Simulation summary

At the rev-vdW-DF2 level, La4PbGeI4 (space group C2/m) shows a mixing energy relative to La₂PbI₂ and La₂GeI₂ in the R-3m structure of 7.509 meV/atom, a Hill-averaged shear modulus GH of 12.68 GPa, a VRH Young's modulus of 32.04 GPa, a Γ-point frequency of the computational cell's topmost phonon branch of 157.7 cm-1 and a Hill-averaged Poisson ratio of 0.264.